Computed values

## Mg3 Se2 Te1 (space group Cc)
GGA-PBEsol results
atomic volume: 28 Å3/atom

## Ni1 Sn2 Sr1 (space group P21/m)
SevenNet-0 (machine-learned potential) results
atomic volume: 25 Å3/atom